First-principles data

* Au₄Ge₃SiSr₂ (001) (P-4m2), terminated by half a layer of Sr over Ge: r2SCAN meta-GGA work function φ 2.1 eV
* AlAuSc (0001) (P-62c), terminated by Au over 3 Al: r2SCAN meta-GGA work function φ 4.3 eV
* LaPtZn₃ (001) (Cmcm), terminated by 2 Zn over LaPtZn: r2SCAN meta-GGA work function φ 4.1 eV
* Fe7C3 (P63mc), (0001) surface, ending in 3 C over 3 Fe: r2SCAN meta-GGA work function φ 4.8 eV
* Co₄Si₃Zn (01-12) (R3), terminated by Zn over Si: r2SCAN meta-GGA work function φ 4.3 eV
* Ag₂In₅Mg₄ (10-1) (P2/m), terminated by In over Mg: r2SCAN meta-GGA work function φ 4.2 eV
* Al₈Cr₄Tb (101) (I4/mmm), terminated by half a layer of Al over TbCr₂Al₂: r2SCAN meta-GGA work function φ 4.0 eV
* ScNiPtCu (Pmmm), (001) surface, ending in ScNi over PtCu: r2SCAN meta-GGA work function φ 3.8 eV
* NaZn13-type Cu₁₃La (110), terminated by half a layer of LaCu over Cu: r2SCAN meta-GGA work function φ 3.7 eV
* AgCuGeSe₃ (001) (Cc), terminated by Cu over Ag: r2SCAN meta-GGA work function φ 4.9 eV
* C₃Fe₁₇Y₂ (10-11) (R-3m), terminated by 2 Fe over YFe₂: r2SCAN meta-GGA work function φ 3.8 eV
* NbRh₂ (001) (Cmmm), terminated by half a layer of Nb₂Rh over 3 Rh: r2SCAN meta-GGA work function φ 4.0 eV